First-principles data

## amorphous Hf51Zr28Al11Si10 oxide
r²SCAN with HSE06's shift results
remark: a learned potential made the glass
calculated Tauc gap: 5.37 eV
refractive index at 633 nm: 2.021

## amorphous Se-Ge-Sb-As (27 at.% Ge, 26 at.% Sb and 15 at.% As, balance Se)
r²SCAN with HSE06's shift results
remark: a learned potential made the glass
refractive index at 1550 nm: 4.310

## amorphous S-Sb-Se (40 at.% Sb and 13 at.% Se, balance S)
r²SCAN+rVV10 results
remark: a learned potential made the glass
density: 4.315 g/cm³
Young's modulus: 17.7 GPa
mean coordination: 2.48
mean bond length: 2.526 Å
formation energy: -0.212 eV/atom

## amorphous Si28Ge22Se50
r²SCAN+rVV10 results
remark: a learned potential made the glass
density: 3.806 g/cm³
Young's modulus: 28.6 GPa
mean coordination: 2.99
mean bond length: 2.372 Å
formation energy: -0.211 eV/atom